Simulation summary

Ti5CoIn2N2 [I4/mmm]
functional: WC
remark: not the ground state
electronic density of states near the Fermi level (within about 0.4 eV): 0.955 states/eV per atom
spin polarization near E<sub>F</sub>: -10.00 %
largest local magnetic moment (spin contribution): 0.743 μB

Fe<sub>2</sub>CoPd [P4/mmm, no. 123], substitutional Al impurity at the Fe site (Al<sub>Fe</sub>), 1 of 16 replaced
functional: DFT-PBEsol
electronic density of states near the Fermi level (within about 0.4 eV): 0.813 states/eV per atom
spin polarization near E<sub>F</sub>: -53.40 %
total spin magnetic moment of the cell: 56.88 μB
largest local magnetic moment (spin contribution): 2.800 μB

Ta<sub>3</sub>Ni<sub>2</sub>Si [Fd-3m, no. 227], neutral Ta-site vacancy (V<sub>Ta</sub>), 24-site supercell
functional: DFT-PBEsol
electronic density of states near the Fermi level (within about 0.4 eV): 0.873 states/eV per atom

MnZnTe2 [Pnnm], (001) surface, 4.2 Å film
functional: DFT-PBE
electronic density of states near the Fermi level (within about 0.4 eV): 0.278 states/eV per atom
spin polarization near E<sub>F</sub>: 10.89 %
largest local magnetic moment (spin contribution): 4.369 μB

cubic SiAs<sub>2</sub>, neutral C interstitial (C<sub>i</sub>), 24-site supercell
functional: DFT-PBE
electronic density of states near the Fermi level (within about 0.4 eV): 0.240 states/eV per atom

Ti<sub>2</sub>HfCN<sub>2</sub> [Imm2, no. 44], neutral Ti on the Hf site (Ti<sub>Hf</sub>), 30-site supercell
functional: DFT-r2SCAN
electronic density of states near the Fermi level (within about 0.4 eV): 0.345 states/eV per atom

TaMoS3Se [P3m1], As substituting for S (site 3 of 3), 1 in 12
functional: DFT (LDA)
electronic density of states near the Fermi level (within about 0.4 eV): 0.386 states/eV per atom

Heusler TiFe<sub>2</sub>Sn
functional: DFT-PBEsol
electronic density of states near the Fermi level (within about 0.4 eV): 0.425 states/eV per atom

Sn<sub>3</sub>SiGe<sub>2</sub>C<sub>2</sub> [P3m1, no. 156]
functional: DFT (LDA)
electronic density of states near the Fermi level (within about 0.4 eV): 0.210 states/eV per atom

TiNbCo<sub>4</sub> [F-43m, no. 216], neutral Co-site vacancy (V<sub>Co</sub>), 24-site supercell
functional: DFT-PBEsol
electronic density of states near the Fermi level (within about 0.4 eV): 1.469 states/eV per atom

C15 CaAl<sub>2</sub>, neutral Ca-site vacancy (V<sub>Ca</sub>), 24-site supercell
functional: DFT-r2SCAN
electronic density of states near the Fermi level (within about 0.4 eV): 0.505 states/eV per atom

Sr<sub>4</sub>Sn<sub>2</sub>BiSbP<sub>4</sub> [Fmm2, no. 42], substitutional Ba impurity at the Sr site (Ba<sub>Sr</sub>) (next to 5 P and 1 Sn), 1 of 8 replaced
functional: DFT-PBE
electronic density of states near the Fermi level (within about 0.4 eV): 0.319 states/eV per atom

SrCuO<sub>2</sub> [Cmcm, no. 63], substitutional K impurity at the Sr site (K<sub>Sr</sub>), 1 of 8 replaced
functional: DFT-r2SCAN
electronic density of states near the Fermi level (within about 0.4 eV): 0.160 states/eV per atom

PtTe<sub>2</sub> [P-3m1, no. 164]
functional: PW91
remark: doubtful
electronic density of states near the Fermi level (within about 0.4 eV): 0.375 states/eV per atom

Janus PtSSe [P3m1], Cl substituting for S, 1 in 9
functional: PBE+D3(BJ)
electronic density of states near the Fermi level (within about 0.4 eV): 0.255 states/eV per atom

TiHfCN [R3m, no. 160], neutral O interstitial (O<sub>i</sub>), 28-site supercell
functional: MS2
electronic density of states near the Fermi level (within about 0.4 eV): 0.232 states/eV per atom

HfTaN<sub>2</sub> [P-6m2, no. 187]
functional: DFT-PBE
electronic density of states near the Fermi level (within about 0.4 eV): 0.321 states/eV per atom

NbVC [P3m1, no. 156]
functional: DFT-PBEsol
electronic density of states near the Fermi level (within about 0.4 eV): 0.647 states/eV per atom

NbMoSe<sub>3</sub>Te [P3m1, no. 156]
functional: rev-vdW-DF2
electronic density of states near the Fermi level (within about 0.4 eV): 0.497 states/eV per atom

La<sub>5</sub>Sb<sub>3</sub> [P6<sub>3</sub>/mcm, no. 193], substitutional Pb impurity at the Sb site (Pb<sub>Sb</sub>), 1 of 12 replaced
functional: r²SCAN+SOC
electronic density of states near the Fermi level (within about 0.4 eV): 0.952 states/eV per atom

trigonal PtBi<sub>2</sub> [P31m, no. 157], substitutional Pb impurity at the Bi site (Pb<sub>Bi</sub>) (site 1 of 3), 16.7% Pb doping
functional: DFT-PBEsol
electronic density of states near the Fermi level (within about 0.4 eV): 0.418 states/eV per atom

NbV<sub>3</sub>O<sub>8</sub> [Cmmm, no. 65], neutral vanadium-site vacancy (v<sub>V</sub>) (site 2 of 2), 24-site supercell
functional: DFT-PBEsol
electronic density of states near the Fermi level (within about 0.4 eV): 0.336 states/eV per atom
spin polarization near E<sub>F</sub>: 58.92 %
total spin magnetic moment of the cell: 2.84 μB
largest local magnetic moment (spin contribution): 0.701 μB

KCo<sub>2</sub>In<sub>9</sub> [P6/mmm, no. 191], neutral In-site vacancy (V<sub>In</sub>) (2-fold site), 24-site supercell
functional: DFT-PBEsol
electronic density of states near the Fermi level (within about 0.4 eV): 0.569 states/eV per atom

Nb<sub>2</sub>MoSi<sub>6</sub> [C222, no. 21]
functional: DFT-PBEsol
electronic density of states near the Fermi level (within about 0.4 eV): 0.325 states/eV per atom

fluorite-type PtSn<sub>2</sub> [Fm-3m, no. 225], neutral Pt-site vacancy (V<sub>Pt</sub>), 24-site supercell
functional: DFT-r2SCAN
remark: doubtful
electronic density of states near the Fermi level (within about 0.4 eV): 0.313 states/eV per atom

Ge6SiC [P3m1], Ga substituting for Ge (site 3 of 6), 1 in 24
functional: rev-vdW-DF2
electronic density of states near the Fermi level (within about 0.4 eV): 0.116 states/eV per atom

Ta<sub>2</sub>NbSi<sub>6</sub> [C222, no. 21], neutral Ta on the Si site (Ta<sub>Si</sub>) (next to 3 Nb, 9 Si and 2 Ta), 36-site supercell
functional: WC
electronic density of states near the Fermi level (within about 0.4 eV): 0.331 states/eV per atom

GeSiCSn [P3m1, no. 156], substitutional As impurity at the Sn site (As<sub>Sn</sub>), 1 of 9 replaced
functional: DFT-PBEsol
electronic density of states near the Fermi level (within about 0.4 eV): 0.142 states/eV per atom

CoNi<sub>2</sub>Si<sub>6</sub> [Immm, no. 71], substitutional As impurity at the Si site (As<sub>Si</sub>) (next to 2 Co and 2 Ni), 1 of 24 replaced
functional: DFT-PBE
electronic density of states near the Fermi level (within about 0.4 eV): 0.200 states/eV per atom

In<sub>2</sub>PSb [P3m1, no. 156], substitutional S impurity at the Sb site (S<sub>Sb</sub>), 25% S doping
functional: DFT-PBEsol
remark: doubtful
electronic density of states near the Fermi level (within about 0.4 eV): 0.204 states/eV per atom

TaNbRu<sub>5</sub>Co [Immm, no. 71]
functional: DFT-r2SCAN
electronic density of states near the Fermi level (within about 0.4 eV): 1.062 states/eV per atom

Ti<sub>5</sub>Nb [P6/mmm, no. 191], neutral Ti on the Nb site (Ti<sub>Nb</sub>), 36-site supercell
functional: DFT-r2SCAN
electronic density of states near the Fermi level (within about 0.4 eV): 1.144 states/eV per atom